First-principles data

According to r2SCAN+D3(BJ), a sheet of La2GeBr2 (R-3m) (3 layers) has an average distance from each atom to its closest neighbor of 3.075 Å, a thickness t measured between outermost atomic centres of 26.83 Å and an average interlayer distance d of 9.939 Å.
At the LDA level, the (100) surface plane of SnSi₂CGe₂ (Imm2) (3.8 Å slab) shows an average distance from each atom to its closest neighbor of 2.027 Å, a vertical distance between the film's topmost and bottommost nuclei of 2.974 Å and a shortest interatomic distance of 1.795 Å.
According to GGA-PBE, the (001) surface of W2MoSi6 (Immm) (4.8 Å film) has an average distance from each atom to its closest neighbor of 2.556 Å, a vertical distance between the film's topmost and bottommost nuclei of 3.141 Å and a shortest interatomic distance of 2.551 Å.
According to GGA-PBEsol, the (11-20) surface plane of AlGaNP (R3m) (10.3 Å slab) has an average distance from each atom to its closest neighbor of 1.942 Å, a vertical distance between the film's topmost and bottommost nuclei of 9.418 Å and a shortest interatomic distance of 1.723 Å.
At the GGA-PBEsol level, the (111) surface plane of W (7.3 Å slab) shows an average distance from each atom to its closest neighbor of 2.584 Å, a vertical distance between the film's topmost and bottommost nuclei of 5.878 Å and a shortest interatomic distance of 2.513 Å.
According to PBE+D3(BJ), a 2D form of niobium molybdenum sulfide (NbMoS₄) (C2/m) (2-layer slab) has an average distance from each atom to its closest neighbor of 2.417 Å, a thickness t measured between outermost atomic centres of 9.110 Å and an average interlayer distance d of 5.966 Å.
At the GGA-PBEsol level, the (10-10) surface plane of scandium copper silicide (ScCuSi) (P-62m) (16.4 Å slab) shows an average distance from each atom to its closest neighbor of 2.530 Å, a vertical distance between the film's topmost and bottommost nuclei of 15.49 Å and a shortest interatomic distance of 2.397 Å.
According to GGA-PBEsol, the (001) surface of rock-salt HfC (Fm-3m) (18.4 Å film) has an average distance from each atom to its closest neighbor of 2.265 Å, a vertical distance between the film's topmost and bottommost nuclei of 16.13 Å and a shortest interatomic distance of 2.201 Å.
According to GGA-PBEsol, the (110) surface plane of intermetallic CoPtNi (I4mm) (7.4 Å slab) has an average distance from each atom to its closest neighbor of 2.407 Å, a vertical distance between the film's topmost and bottommost nuclei of 5.627 Å and a shortest interatomic distance of 2.331 Å.
According to r²SCAN, the (001) surface of rock-salt VC (Fm-3m) (16.5 Å film) has an average distance from each atom to its closest neighbor of 2.028 Å, a vertical distance between the film's topmost and bottommost nuclei of 14.61 Å and a shortest interatomic distance of 1.924 Å.
According to GGA-PBEsol, the (11-20) surface plane of gallium vanadium carbide (GaVC₂) (R3m) (6.6 Å slab) has an average distance from each atom to its closest neighbor of 1.875 Å, a vertical distance between the film's topmost and bottommost nuclei of 5.109 Å and a shortest interatomic distance of 1.779 Å.
According to r²SCAN, the (11-20) surface plane of barium silver arsenide (BaAgAs) (P6₃/mmc) (9.1 Å slab) has an average distance from each atom to its closest neighbor of 2.800 Å, a vertical distance between the film's topmost and bottommost nuclei of 6.881 Å and a shortest interatomic distance of 2.527 Å.